Formula	Symmetry	Case	Method	Remark	Result	measured
(11-20) slab in vacuum with 10 cation layers cleaved from bulk wurtzite GaN (space group P6_3mc)	-	1 HCl(ads) per side per cell, cell area 29 Å²	r2SCAN+rVV10	not checked against measurements; sensitive to the arrangement of H; the k-mesh can miss a band edge	ionisation energy I (mean of top and bottom faces) 7.00 eV; electron affinity χ (two-surface average) 4.86 eV; theoretical VBM–CBM gap (counting any surface states) 2.15 eV	-
Al3Ti	I4/mmm	bound C–vacancy pair, with the vacancy on the Al site,, symmetry-distinct Al site of lowest energy, 2 C–Ti and 3 C–Al contacts	r2SCAN	-	nearest C–Ti separation 2.00 Å; nearest C–Al separation 2.03 Å; C offset from the closest perfect-lattice Al position (a vacancy) 1.87 Å	-
a 3-atom Pd cluster on bare TiN(100)	-	lowest heaped or upright form	r2SCAN+rVV10	-	shortest Pd-Pd internuclear distance in the cluster 2.52 Å; nearest-neighbour distance to surface N 2.03 Å; cluster net charge from Bader analysis -0.86 e; total Hirshfeld spin moment of the cluster 0.0 μB; cluster–support adhesion energy, E_adh (gas-phase cluster fixed in the adsorbed geometry as reference, positive for binding) 5.52 eV	-
amorphous SiC:H dielectric whose H atomic fraction is 42% (represented by Si40C44H60)	-	reaction Si-CH3 + HF → Si-F + CH4 of one molecule with one Si-CH3 bond, lowest obtained in a survey of bonds of the same type	rev-vdW-DF2 on r2SCAN+rVV10 geometries	the same calculation in r2SCAN+rVV10 missed its lab check on reaction energies; the glass is a bond-switching model	net reaction energy (zero at infinitely separated molecule and glass, byproduct evolved as free gas, exothermic negative) -1.72 eV	-
wurtzite Al0.67Sc0.33N(0001) film sandwiched between two Ir(110) electrodes under short-circuit boundary conditions	-	sharp-interface monodomain model, 8 cation planes, ordered supercell with zigzag minority-cation chains, Ir (fcc, Fm-3m) strained to the film's in-plane cell	LDA on r2SCAN+rVV10 geometries	the same calculation in r2SCAN+rVV10 missed its lab check; includes any change in the interface's bonding	n-type Schottky barrier for P away from the electrode relative to P toward it 0.58 eV	-
(10-14) CoCl2	-	reaction Co(THF)* + THF(g) → Co(THF)2* at a top Co atom (originally bonded to 5 Cl), surface unit cell of 1.49 nm²	r2SCAN+rVV10	not checked against measurements	ΔE of ligand uptake -0.40 eV	-
the gas-phase dissociative ionization e⁻ + SnMe3(NC4H8) → SnMe2(NC4H8) + CH3⁺ + 2 e⁻	-	ligand: pyrrolidino	r2SCAN-D4//ωB97X-D3(BJ)	not checked against measurements	thermochemical reaction threshold ΔE(0 K) 12.63 eV	-
Pca2_1 ZrO2 (111) slab in vacuum (3 cation layers)	-	polar axis: c, surface substitution: one O by 2 F, substitutions per face: 4, cell area: 46 Å²	LDA on r2SCAN+rVV10 geometries	not checked against measurements; includes the effect of the field from its faces' net charge; it may have no barrier to the lower form; only metastable	slab excess energy over the bulk crystal and isolated HF and H2O at 0 K, divided by the combined area of both faces -1.060 J m-2; energy with respect to the bulk monoclinic (P21/c) phase and isolated HF and H2O molecules at 0 K -464.6 meV per cation; ΔE_rxn per O exchanged for 2 F (clean-slab reference, HF consumed, H2O formed, negative if favored) -1.800 eV	-
unsupported ultrathin film of alpha-phase Al2O3 (corundum, R-3c) consisting of 8 cation layers parallel to (01-12)	-	indexed in a 4.8 × 4.8 × 13.0 Å basis, double-sided H2O adsorption, 3 per side per 24 Å² cell	r2SCAN+rVV10	not checked against measurements	average net cation charge from Bader analysis in cation layer 1 from the surface, mean of both surfaces 2.52 e; average net cation charge from Bader analysis in cation layer 2 from the surface, mean of both surfaces 2.52 e; average net cation charge from Bader analysis in cation layer 3 from the surface, mean of both surfaces 2.52 e; average net cation charge from Bader analysis in cation layer 4 from the surface, mean of both surfaces 2.52 e	-
neutral Zn atom interacting with a neutral Pd atom in vacuum	-	lowest electronic state found, relative to the separated-atom limit	scalar-relativistic CCSD(T)	not checked against measurements	interatomic potential at 1.2 Å 58.94 eV; interatomic potential at 1.3 Å 36.79 eV; interatomic potential at 1.4 Å 22.52 eV; interatomic potential at 1.5 Å 13.47 eV; interatomic potential at 1.6 Å 7.720 eV; interatomic potential at 1.8 Å 1.809 eV	-
amorphous Nb2O5 with one added Ru atom	-	in the 0 charge state, mean over the most stable site of each cell	r2SCAN+rVV10 on r2SCAN geometries	not checked against measurements; a learned potential made the glass; the glass settled further in some cells	solution energy referenced to bulk Ru 1.74 eV; formation energy with μ_Ru set to the energy of an isolated Ru atom -4.93 eV	-
cluster of 4 Ti atoms on the bare AlN(10-10) surface	-	most stable 3D or vertical isomer	r2SCAN+rVV10	-	shortest Ti-Ti internuclear distance in the cluster 2.52 Å; nearest-neighbour distance to surface N 2.13 Å; total Hirshfeld spin moment of the cluster 3.9 μB; cluster–support adhesion energy, E_adh (gas-phase cluster fixed in the adsorbed geometry as reference, positive for binding) 7.80 eV	-
clean monoclinic WO3(001)	-	ordered monolayer of the thiol C11H22S (R-SH → RS* + H*, R = undec-10-enyl, H* on a surface anion), 3.69 × 10¹⁴ molecules/cm², 2 per cell	BEEF-vdW on rev-vdW-DF2 geometries	this kind of calculation missed its lab check; such changes were mostly too negative; protons moved, so the layer isn't quite the equation's product	work function change upon coating (vacuum level shift, no band bending) -1.69 eV	-
ionizing electron–SiF2(OH) collision producing SiF2 + OH⁺ + 2e in the gas phase	-	-	r2SCAN-D4//ωB97X-D3(BJ)	not checked against measurements	thermochemical reaction threshold ΔE(0 K) 16.63 eV	-
reaction cyclo[CH2CH2CHCHCH]* → CpH* + H* on Si/Ti-terminated C54-TiSi2(131) (axes a < b < c)	-	-	optB88-vdW//rev-vdW-DF2	not checked against measurements	surface reaction energy ΔE, each adsorbate in its own cell 0.16 eV	-
CsCl-type LaTl	Pm-3m	-	PBEsol	-	lattice parameter a 3.919 Å	a = 3.92 Å (B2)
cyclopentadienyl adlayer on Si-terminated CoSi2(111)	-	1.12 nm² surface supercell	optB88-vdW//rev-vdW-DF2	not checked against measurements; lies above a mixture of thinner and denser layers in rev-vdW-DF2; the thin slab's top layer has slid	average formation energy per adsorbate with respect to CH4 and H2 gases, 4.5 adsorbates/nm² 5.90 eV	-
Ti-doped polar orthorhombic ZrO2 (Pca2₁) with Ti on 6.25% of cation sites	-	ε_biax = -1%, (001) film, one Zr30Ti2O64 SQS, monodomain, axes: 1 long, 3 along P (P = 0 in fluorite)	PBEsol	not checked against measurements	C44 81 GPa; C55 85 GPa; C66 127 GPa	-
CH3N(CH2)CH2CH2N(CH3)CH3 adsorbed on CoAl(110) exposing both Al and Co atoms	-	-	optB88-vdW//rev-vdW-DF2	the same calculation in rev-vdW-DF2 missed its lab check	formation energy w.r.t. CH4(g) + NH3(g) + H2(g) 4.71 eV	-
cleavage of the Y–O bond by HF in water for the Y(OH)2(H2O)-OY(OH)2(H2O) cluster model of Y2O3	-	3 added explicit waters, c(etchant) = 1 mol/L, via initial addition of the new group to the metal	ωB97M-V/C-PCM//B3LYP-D4	this method missed its lab check; the change with temperature is unreliable; the metal has fewer neighbors than in many solids, so may react far more easily than its film; the metal may hold too few waters; ωB97M-V's barriers on metals are below measured ones; forms with a further bridge, which can be much lower, were left out	common logarithm of the transition-state theory (TST) rate per bond per second in 1 molar etchant at 80 °C 2.8	-
CoSi	P213	germanium atoms randomly occupying silicon lattice sites, 12% of Si sites, equivalent to 6.2 per 100 total lattice sites	PBEsol	-	minimum Ge–Ge nearest-neighbor distance 2.75 Å; closest Ge···Si contact 2.71 Å; closest Ge···Co contact 2.31 Å; minimum Si–Si nearest-neighbor distance 2.68 Å; closest Si···Co contact 2.26 Å; minimum Co–Co nearest-neighbor distance 2.65 Å	-
Ni2LiSi	Fm-3m	crystal structure from r2SCAN	HSE06	-	ρ₀λ product (constant mean free path approximation) 6.35 ×10⁻¹⁶ Ω m²	-
the gas-phase reaction TaCl4(NH2) → TaCl3(NH2) + Cl	-	-	a collision-limit estimate on ωB97M(2)//PBE0-D3(BJ)	not checked against measurements	log10 of the upper-bound first-order rate constant (s⁻¹) in the high-pressure limit at 200 °C -24.3; log10 of the upper-bound first-order rate constant (s⁻¹) in the high-pressure limit at 300 °C -17.0; log10 of the upper-bound first-order rate constant (s⁻¹) in the high-pressure limit at 400 °C -11.8	-
an isolated pair of neutral Cs and Hg atoms	-	lowest electronic state found, the interaction energy over the bare nuclei's repulsion	scalar-relativistic r2SCAN	not checked against measurements	screening function of the repulsive pair potential at 2.6 Å 6.27e-05; screening function of the repulsive pair potential at 2.8 Å 4.05e-05; screening function of the repulsive pair potential at 3 Å 2.24e-05; screening function of the repulsive pair potential at 3.25 Å 7.65e-06; screening function of the repulsive pair potential at 3.5 Å -4.14e-07; screening function of the repulsive pair potential at 3.75 Å -4.46e-06	-